a free-standing (-111) film of 6 cation layers cut from monoclinic (P21/c) HfO2, bare, doped with 1 N for O and 1 F for O per 44 Å² cell, dopants in the outermost cation layer
functional: r2SCAN+rVV10
remark: this method missed its lab check
dopant E_seg vs. mid-film position (favorable if negative): -0.835 eV per N